First-principles data

Within LDA on r2SCAN geometries, glide by [001] on the (100) slip plane of RuSi in No. 221 (remark: not checked against measurements) is found to have a unstable stacking fault energy (relaxed only along the normal) of 1387 mJ/m².

Within PBEsol on r2SCAN geometries, glide on (111) with slip vector 1/2[1-10] in AlSb in No. 216 (shuffle set, normal strain of −3% (negative = compressive), energies as enthalpies at that constant normal stress) (remark: not checked against measurements) is found to have a unstable stacking fault energy (also relaxed sideways) of 672 mJ/m².

Glide on (110) with slip vector 1/2[1-11] in V in No. 229 (3% tensile strain normal to the plane, including the work done against the constant normal stress) was studied in DFT-r2SCAN (remark: not checked against measurements), where its unstable stacking fault energy (relaxed only along the normal) equals 630 mJ/m², its fraction of the slip at the energy's maximum (relaxed only along the normal) equals 0.5 and its greatest restoring stress (relaxed only along the normal) equals 7.47 GPa.

Within LDA on r2SCAN geometries, glide on (111) with slip vector 1/2[1-10] in ZnS in No. 216 (on the shuffle plane) (remark: not checked against measurements) is found to have a unstable stacking fault energy (also relaxed sideways) of 867 mJ/m².

Glide on (111) with slip vector 1/2[1-10] in Ge in No. 227 (shuffle set, normal strain of −3% (negative = compressive), energies as enthalpies at that constant normal stress) was studied in LDA on r2SCAN geometries (remark: not checked against measurements), where its unstable stacking fault energy (also relaxed sideways) equals 1149 mJ/m².

Within RPBE on r2SCAN geometries, glide on (110) with slip vector 1/2[1-11] in AlCo in No. 221 (εzz = −3% (z ∥ plane normal), enthalpy at the corresponding fixed σzz) (remark: not checked against measurements) is found to have a unstable stacking fault energy (relaxed only along the normal) of 1564 mJ/m² and a fault energy after the whole slip (relaxed only along the normal) of 1468 mJ/m².

Within RPBE on r2SCAN geometries, glide on (110) with slip vector 1/2[1-11] in Ta in No. 229 (εzz = −3% (z ∥ plane normal), enthalpy at the corresponding fixed σzz) (remark: not checked against measurements) is found to have a unstable stacking fault energy (relaxed only along the normal) of 824 mJ/m².

Glide on (11-22) with slip vector 1/3[-1-123] in GaAs in No. 186 (glide plane in the 1.28 Å interlayer gap) was studied in DFT-r2SCAN (remark: not checked against measurements), where its unstable stacking fault energy (also relaxed sideways) equals 1693 mJ/m² and its fraction of the slip at the energy's maximum (also relaxed sideways) equals 0.75.

Within PBEsol on r2SCAN geometries, glide on (0001) with slip vector 1/3[1-100] in GaN in No. 186 (glide set, biaxially stretched by 2% parallel to the slip plane) (remark: not checked against measurements) is found to have a unstable stacking fault energy (relaxed only along the normal) of 1645 mJ/m² and a fault energy after the whole slip (relaxed only along the normal) of 51.2 mJ/m².

Glide on (111) with slip vector 1/6[11-2] in Ru in No. 225 (biaxially compressed by 2% in the plane) was studied in PBEsol on r2SCAN geometries (remark: not checked against measurements), where its unstable stacking fault energy (relaxed only along the normal) equals 644 mJ/m² and its fault energy after the whole slip (relaxed only along the normal) equals -432 mJ/m².

Glide on (110) with slip vector 1/2[1-11] in AlRu in No. 221 (ε∥ = +2% (biaxial, in-plane, tension positive)) was studied in LDA on r2SCAN geometries (remark: not checked against measurements), where its unstable stacking fault energy (relaxed only along the normal) equals 1109 mJ/m² and its fault energy after the whole slip (relaxed only along the normal) equals 791 mJ/m².

Within PBEsol on r2SCAN geometries, glide on (11-22) with slip vector 1/3[-1-123] in BeO in No. 186 (glide plane in the 0.86 Å interlayer gap) (remark: not checked against measurements) is found to have a unstable stacking fault energy (relaxed only along the normal) of 3228 mJ/m².

Glide on (111) with slip vector 1/6[11-2] in AlAs in No. 216 (glide set, electron-doped to 2×10²⁰ e⁻/cm³) was studied in DFT-r2SCAN (remark: not checked against measurements), where its unstable stacking fault energy (relaxed only along the normal) equals 1339 mJ/m², its fraction of the slip at the energy's maximum (relaxed only along the normal) equals 0.5, its greatest restoring stress (relaxed only along the normal) equals 18.80 GPa and its fault energy after the whole slip (relaxed only along the normal) equals 32.6 mJ/m².

Within HSE06 on r2SCAN geometries, slip by 1/2[1-10] on (110) in SiC in F-43m (remark: not checked against measurements) is found to have a unstable stacking fault energy (relaxed only along the normal) of 5467 mJ/m².

Within DFT-r2SCAN, slip by 1/6[-1-12] on (111) in PbTe in Fm-3m (remark: not checked against measurements; the crystal is soft or unstable, so it depends on the cell's height) is found to have a unstable stacking fault energy (relaxed only along the normal) of 260 mJ/m², a fraction of the slip at the energy's maximum (relaxed only along the normal) of 0.8, a greatest restoring stress (relaxed only along the normal) of 2.16 GPa and a fault energy after the whole slip (relaxed only along the normal) of 255 mJ/m².

Slip by [0001] on (11-20) in HfB2 in P6/mmm (between atomic planes 1.57 Å apart) was studied in RPBE on r2SCAN geometries (remark: not checked against measurements), where its unstable stacking fault energy (also relaxed sideways) equals 3205 mJ/m².

Within HSE06 on r2SCAN geometries, glide on (0001) with slip vector 1/3[1-100] in Si in No. 194 (glide-set slip) (remark: not checked against measurements) is found to have a unstable stacking fault energy (relaxed only along the normal) of 1986 mJ/m² and a fault energy after the whole slip (relaxed only along the normal) of -42.6 mJ/m².

Within DFT-r2SCAN, glide on (111) with slip vector 1/2[1-10] in AlN in No. 216 (glide-set slip) (remark: not checked against measurements) is found to have a unstable stacking fault energy (also relaxed sideways) of 2288 mJ/m² and a fraction of the slip at the energy's maximum (also relaxed sideways) of 0.25.

Within PBEsol on r2SCAN geometries, glide by [010] on the (001) slip plane of NiGe in No. 62 (interplanar spacing at the slip plane 1.00 Å, lattice parameters b < a < c) (remark: not checked against measurements) is found to have a unstable stacking fault energy (also relaxed sideways) of 1160 mJ/m².

Glide on (110) with slip vector 1/2[1-10] in TaC in No. 225 (ε∥ = +2% (biaxial, in-plane, tension positive)) was studied in LDA on r2SCAN geometries (remark: not checked against measurements), where its unstable stacking fault energy (relaxed only along the normal) equals 1741 mJ/m².

Within DFT-r2SCAN, glide by [010] on the (101) slip plane of TiSi2 in No. 70 (interplanar spacing at the slip plane 1.04 Å, lattice parameters b < a < c) (remark: not checked against measurements) is found to have a unstable stacking fault energy (relaxed only along the normal) of 2646 mJ/m², a fraction of the slip at the energy's maximum (relaxed only along the normal) of 0.5 and a greatest restoring stress (relaxed only along the normal) of 27.61 GPa.

Within DFT-r2SCAN, glide on (111) with slip vector 1/2[1-10] in CdTe in No. 216 (shuffle set, n = 10×10²⁰ cm⁻³) (remark: not checked against measurements) is found to have a unstable stacking fault energy (also relaxed sideways) of 225 mJ/m² and a fraction of the slip at the energy's maximum (also relaxed sideways) of 0.52.

Within LDA on r2SCAN geometries, slip by 1/3[2-1-10] on (0001) in InN in P63mc (in the shuffle set) (remark: not checked against measurements) is found to have a unstable stacking fault energy (also relaxed sideways) of 1429 mJ/m².

Within PBEsol on r2SCAN geometries, glide on (001) with slip vector 1/2[110] in CdSe in No. 216 (glide plane in the 1.53 Å interlayer gap) (remark: not checked against measurements) is found to have a unstable stacking fault energy (relaxed only along the normal) of 1046 mJ/m².

Glide on (110) with slip vector 1/2[1-10] in ZnSe in No. 216 was studied in PBEsol on r2SCAN geometries (remark: not checked against measurements), where its unstable stacking fault energy (relaxed only along the normal) equals 954 mJ/m².

Within RPBE on r2SCAN geometries, glide by [100] on the (001) slip plane of ZrSi2 in No. 63 (slip between adjacent atomic layers 1.83 Å apart, cell setting with c < a < b) (remark: not checked against measurements) is found to have a unstable stacking fault energy (relaxed only along the normal) of 1785 mJ/m².

Glide on (111) with slip vector 1/6[11-2] in Cu in No. 225 (generalized planar fault energy path for twinning, starting from an existing ISF, slip on the adjacent plane) was studied in DFT-r2SCAN (remark: not checked against measurements), where its unstable stacking fault energy (relaxed only along the normal, relative to the perfect crystal) equals 213 mJ/m², its fraction of the slip at the energy's maximum (relaxed only along the normal) equals 0.5, its greatest restoring stress (relaxed only along the normal) equals 3.50 GPa and its fault energy after the whole slip (relaxed only along the normal, relative to the perfect crystal) equals 50.9 mJ/m².

Slip by [001] on (110) in IrAl in Pm-3m (under 3% compressive strain along the plane's normal, counting the work against that constant stress) was studied in PBEsol on r2SCAN geometries (remark: not checked against measurements), where its unstable stacking fault energy (relaxed only along the normal) equals 2441 mJ/m².

Within DFT-r2SCAN, glide on (11-22) with slip vector 1/3[-1-123] in Mg in No. 194 (remark: not checked against measurements) is found to have a unstable stacking fault energy (also relaxed sideways) of 466 mJ/m² and a fraction of the slip at the energy's maximum (also relaxed sideways) of 0.71.

Slip by 1/3[11-20] on (0001) in MoC in P-6m2 was studied in LDA on r2SCAN geometries (remark: not checked against measurements), where its unstable stacking fault energy (also relaxed sideways) equals 2294 mJ/m².

Slip by 1/2[110] on (001) in HfN in Fm-3m was studied in LDA on r2SCAN geometries (remark: not checked against measurements), where its unstable stacking fault energy (relaxed only along the normal) equals 2755 mJ/m².

Glide by [001] on the (110) slip plane of AlNi in No. 221 (3% tensile strain normal to the plane, including the work done against the constant normal stress) was studied in LDA on r2SCAN geometries (remark: not checked against measurements), where its unstable stacking fault energy (relaxed only along the normal) equals 996 mJ/m².